When interstitial O near the interface of orthorhombic Hf0.5Zr0.5O2(100) on amorphous SiO2 (1.2 Å into the amorphous SiO2 from interface 1, bonded to 1 O + 1 Si at charge +2, bonded to 1 Hf + 1 Si at charge -2) is calculated with DFT-HSE06 (remark: one site in one model), the net spin magnetic moment in charge state -2 is 0.00 μ_B, the d(O–Si), shortest bond of the O atom, q = -2 is 1.601 Å and the q_IAO(O), charge state -2 is -0.85 e.
We ran DFT-HSE06 on C on Si's site near the interface of SiO2 on the polar faces of 4H-SiC (model 3) (6.4 Å into the 4H-SiC from interface 2, the C face, (000-1), of 4H-SiC against SiO2, at a site bonded to 4 C) (remark: one site in one model) and found that its net spin magnetic moment in charge state 0 is 0.00 μ_B, its minimum bond length at the C atom (C–C bond), charge state 0 is 1.664 Å and its q_IAO(C), charge state 0 is 0.10 e.